First-principles data

| Compound | Symmetry | System | Method | Remark | Valence band maximum below the vacuum level [eV] | experiment |
|---|---|---|---|---|---|---|
| RbSr2BiO5 | Immm | (100) surface, 8.5 Å film | MS-PBEl | - | 4.06 | - |
| orthorhombic AgAlTe₂ | Pmn2₁ | (110) slab, 7.9 Å film | r2SCAN+SOC | - | 5.66 | - |
| Sr4SbBr5 | C2/m | (010) surface, 4.6 Å film | HSE | - | 4.57 | - |
| monoclinic In₃GaN₂As₂ | Cm | (010) slab, 5.7 Å film | r²SCAN | - | 5.22 | - |
| monoclinic Cd₃Zn₂S₃Te₂ | Cm | (010) slab, 4.2 Å film | GGA-PBEsol | - | 5.72 | - |
| tetragonal CsNaHgTe₂ | I4̄m2 | (100) slab, 9.5 Å film | HSE | - | 4.60 | - |
| NaCdAs | Pnma | (001) surface, 8.0 Å film | GGA-PBEsol | - | 3.18 | - |
| monoclinic In₂O₃ | C2/m | (001) slab, 19.8 Å film | HSE06@PBE | - | 7.79 | In2O3 (Ia-3): ionisation energy = 8.15 eV |
| hexagonal CsVCl₃ | P6₃/mmc | (112̄0) slab, 10.8 Å film | r²SCAN | not the ground state | 3.52 | - |
| Ba4CaF10 | I4/m | (100) surface, 9.5 Å film | LDA | - | 5.13 | - |
| rhombohedral La₂O₃ | R3̄c | (0001) slab, 7.7 Å film | GGA-PBEsol | - | 3.34 | - |
| FrNa2Bi | - | (010) film, about 8 Å thick (on the ordered crystal's own axes), with Li for the outermost Na | HSE | - | 3.47 | - |
| HfZrS₂Se₂ | - | Te dopant on a S site (next to 2 Hf and 1 Zr) in a sheet, 1 in 12 | GGA-PBEsol | doubtful | 5.65 | - |
| orthorhombic Ra₂PdO₃ | Immm | (001) slab, 13.5 Å film | r²SCAN | - | 2.08 | - |
| trigonal MnPbTeO₆ | P312 | (112̄0) slab, 7.7 Å film | HISS | not the ground state | 8.14 | - |
| monoclinic ordered GaTe₀.₅Se₀.₅ | C2/m | atomically thin sheet, 1 layer | MS0 | - | 5.70 | - |
| monoclinic ordered Cd₀.₂Hg₀.₈S | Cm | (010) slab, 6.2 Å film | GGA-PBEsol | - | 5.58 | - |
| BaMnWO6 | P312 | (11-20) surface, 5.1 Å film | LDA+U | - | 6.61 | - |
| tetragonal Li₂SrSnSe₄ | I4̄2m | (100) slab, 10.5 Å film | HSE | - | 6.81 | - |
| Te2Se | R3m | sheet, 2 layers | r2SCAN+D3(BJ) | doubtful | 5.84 | - |
| monoclinic RuAsSe | P2₁/c | (010) slab, 9.1 Å film | HSE | - | 4.71 | - |
| monoclinic Pb₄SnSSe₄ | C2/m | (010) slab, 8.5 Å film | revTPSS | - | 4.40 | - |
| rhombohedral SbSeCl | R3̄m | atomically thin sheet, 2 layers | r2SCAN+D4 | - | 5.99 | - |
| triclinic LiCl₂ | P1̄ | (100) slab, 17.5 Å film | HISS | - | 8.67 | - |
| rhombohedral BaCaBiBr | R3̄m | (101̄1) slab, 4.5 Å film | r²SCAN | - | 4.41 | - |
| rhombohedral NaLaSe₂ | R3̄m | (112̄0) slab, 13.0 Å film | r²SCAN | - | 4.72 | - |
| hexagonal SrCuAs | P6₃/mmc | (112̄0) slab, 4.2 Å film | GGA-PBEsol | - | 3.56 | - |
| InGa₅TeSe₅ | - | neutral Se-site vacancy (site 1 of 5) in a sheet, 36-atom cell | LDA | - | 5.43 | - |
| SnGeBi₄Te₈ | - | Sb dopant on a Bi site (site 1 of 2) in a sheet, 12.5% Sb | N12-SX | - | 4.98 | - |
| ullmannite-type IrSbSe | - | (001) slab, 6.2 Å film | HSE12 | - | 5.36 | - |
| monoclinic SrCF | C2/m | (010) slab, 10.2 Å film | r2SCAN+rVV10 | - | 4.68 | - |
| monoclinic InAl₃P₃As | Cm | (010) slab, 6.0 Å film | GGA-PBEsol | - | 5.48 | - |